Simulation summary

Calculations on Pd_Au (q = 0) in rhombohedral Ba₂PdAu₆Si (R3̄m, #166) (30-atom supercell) with WC yield a DOS within ~0.4 eV of EF of 0.365 states/eV per atom.
With r2SCAN meta-GGA, we obtain for the monoclinic AgHg₂InS₄(010) surface (Cm, #8) (8.2 Å thick) a mean NN distance of 2.439 angstrom, a film thickness (nucleus to nucleus) of 6.712 angstrom and a shortest interatomic distance of 2.343 angstrom.
With HSE06 hybrid DFT, we obtain for V_Hg (q = 0) in trigonal Mg₃Cd₂HgTe₆ (P3m1, #156) (48-atom supercell) a calculated max. energy gap near EF of 1.543 eV and a calculated E_LUMO − E_HOMO of 0.000 eV.
With PET-OMat-S (machine-learned potential), we obtain for the (11-20) surface of MnRhAs (P63mc) (6.0 Å film) a surface energy σ of 1.11 J/m^2.
With HSE06 hybrid DFT, we obtain for Zr_Hf in cubic HfSb (P2₁3, #198) (1 in every 16 substituted) (remark: doubtful: it includes the strain energy of another functional's geometry) a substitution energy E_sub of -0.40 eV.
Calculations on Mg_Ni (q = 0) in tetragonal MgNi₂In (P4/mmm, #123) (32-atom supercell) with r2SCAN meta-GGA yield a DOS within ~0.4 eV of EF of 0.503 states/eV per atom.
Calculations on rhombohedral TiCoSi₄ (R3̄m, #166) with SCAN+rVV10 (remark: doubtful: it includes the strain energy of another functional's geometry) yield a heat of formation of -0.39 eV/atom.
With DFT (PBEsol), we obtain for orthorhombic In₃GaAs₂Sb₂ (Fmm2, #42) a highest zone-center phonon frequency of the computed cell of 221.8 cm⁻¹ and an energy relative to the composition-weighted average of Ga₂AsSb and In₂AsSb in their P4̄m2 forms of 5.864 meV/atom.